Calculations on La3Fe2Sb3O14 [R-3m, No. 166] with r²SCAN yield a near-Fermi-level density of states (DOS, window half-width ≈ 0.4 eV) of 0.187 states/eV per atom, an electron spin polarization in an energy window around EF of -97.15 % and a largest on-site spin moment of 3.748 μB. With optB88-vdW, we obtain for WVS4 [Pmma, No. 51] (remark: doubtful: it includes the strain energy of another functional's geometry) a formation energy per atom of -1.05 eV/atom. Calculations on a (101) slab of NiCu4 [I4/mmm, No. 139] (t_film = 5.0 Å) with vdW-DF-cx yield a computed bandgap of 0.00 eV. Experimentally, bulk Cu0.8Ni0.2 (alloy) has a band gap of 0 eV (metallic, no gap). Calculations on a (001) slab of CaMg2Ir [Cmcm, No. 63] (t_film = 12.0 Å) with HSE06 yield a vacuum work function of 3.28 eV. With r²SCAN, we obtain for Te replacing Se in Tl3VSe4 [I-43m, No. 217] (1/16 substitution) an energy of substitution of 0.58 eV. Calculations on Nb4V3MoCr16 [P-43m, No. 215] with MS-PBEl (remark: doubtful: it includes the strain energy of another functional's geometry) yield a ΔH_mix relative to NbVCr4 (F-43m) and NbMoCr4 (F-43m) of 0.082 meV per atom. With HSE06, we obtain for Ba2SnTe3 [P-3m1, No. 164] a computed smallest valence-to-conduction band gap at the same k-point of 1.955 eV. Calculations on Ga3AlAs2Sb2 [Cmm2, No. 35] with HSE06 yield a computed largest gap near EF of 0.802 eV and a computed HOMO-LUMO gap of 0.802 eV. Calculations on Pd3Cu7 [C2/m, No. 12] with MEAM (force field) (remark: without LO-TO splitting) yield an ω_max(Γ) of 213 cm^-1. Calculations on Ca5Mg3C16 [Fmmm, No. 69] with PET-OMAD-S (machine-learned potential) yield a maximum phonon frequency at Γ (simulation cell) of 1970 cm^-1. With r²SCAN, we obtain for Au substituting for Si in alpha-cristobalite SiO2 [P41212] (25% Au) a total magnetization of the cell of 1 μB and a largest on-site spin moment of 0.202 μB. Calculations on ZrTi2Te4 [C2/m, No. 12] with LDA (remark: doubtful: it includes the strain energy of another functional's geometry) yield a formation energy per atom of -0.79 eV/atom. With LDA, we obtain for a neutral N interstitial defect in Pd5AuCu2 [I4/mmm, No. 139] (supercell size: 32 atoms) a near-Fermi-level density of states (DOS, window half-width ≈ 0.4 eV) of 0.856 states/eV per atom. Calculations on Mg2ScZn [I4/mmm, No. 139] with HSE06 yield a near-Fermi-level density of states (DOS, window half-width ≈ 0.2 eV) of 0.332 states/eV per atom. With PBEsol, we obtain for the (10-11) surface of MgPd6Ga8 [R-3] (11.8 Å film) a vacuum work function of 4.53 eV. Calculations on Ru replacing Co (site 1 of 2) in Mn2IrCo2PtAl2 [P-4m2, No. 115] (1/8 substitution) with PBEsol yield an energy of substitution of 0.00 eV. Calculations on Mg4Au3Cu [R-3m, No. 166] with SOGGA yield a near-Fermi-level density of states (DOS, window half-width ≈ 0.4 eV) of 0.288 states/eV per atom. Calculations on a neutral Ti-on-Ta antisite defect in TiTaAlN [P-6m2, No. 187] (supercell size: 32 atoms) with r²SCAN yield a near-Fermi-level density of states (DOS, window half-width ≈ 0.4 eV) of 0.402 states/eV per atom. With r²SCAN, we obtain for TiV3C2AsP [Cm, No. 8] a mean bond length at the P site for 6-fold coordination of 2.472 Å and a mean bond length at the As site for 6-fold coordination of 2.512 Å. With rev-vdW-DF2, we obtain for Se2O [C2, No. 5] a c-axis lattice parameter of 4.394 Å and a mass per unit volume of 5.064 g/cm3. Calculations on Zn substituting for Si in β-Y2Si2O7 [C2/m] (1 in 6) with r²SCAN yield an energy of substitution of 9.66 eV. Calculations on a (001) slab of SrSi2-type BaSi2 (t_film = 8.3 Å) with HSE06 (remark: doubtful: it includes the strain energy of another functional's geometry) yield a surface energy γ of 0.80 J m⁻². With MACE-MPA-0 (machine-learned potential), we obtain for Co5Ga [C2/m, No. 12] a volume per atom of 11.4 Å^3/atom. Calculations on a neutral H interstitial defect in Hf5TaC2 [P3m1, No. 156] (supercell size: 32 atoms) with HISS yield a near-Fermi-level density of states (DOS, window half-width ≈ 0.4 eV) of 0.485 states/eV per atom. Calculations on FeMoCo16 [C2/m] with r²SCAN yield a net magnetic moment μ of 1.69 μB/atom. Calculations on a (010) slab of CdSnAsSb [Cc, No. 9] (t_film = 4.5 Å) with r²SCAN yield a VBM depth below vacuum of 5.24 eV. Calculations on a (10-11) slab of Y4Ir2Pd [R-3m, No. 166] (t_film = 4.1 Å) with r²SCAN yield a surface energy γ of 1.23 J m⁻². Calculations on Pd replacing Co in a sheet of CoO2 (1/12 substitution) with PBEsol yield a near-Fermi-level density of states (DOS, window half-width ≈ 0.4 eV) of 0.724 states/eV per atom, an electron spin polarization in an energy window around EF of -60.57 %, a total magnetization of the cell of 10.98 μB and a largest on-site spin moment of 0.757 μB. Calculations on a neutral W vacancy (next to 1 S and 5 Se) in Ta2W2S3Se5 [Pm, No. 6] (relative to the pure elements, supercell of 24 atoms) with MACE-MPA-0 (machine-learned potential) (remark: doubtful: it includes the strain energy of another functional's geometry) yield a defect formation energy of 3.39 eV. With PET-OMat-S (machine-learned potential), we obtain for LaYRu2Pb2Si2 [P-1] a formation energy per atom of -0.60 eV/atom. With r²SCAN, we obtain for a (110) slab of Ta8Ru [I4/mmm, No. 139] (t_film = 6.9 Å) a surface energy γ of 2.81 J m⁻². Calculations on the (010) surface of TiCu3O4 [Cm] (4.4 Å film) with HSE06 yield a near-Fermi-level density of states (DOS, window half-width ≈ 0.2 eV) of 0.268 states/eV per atom.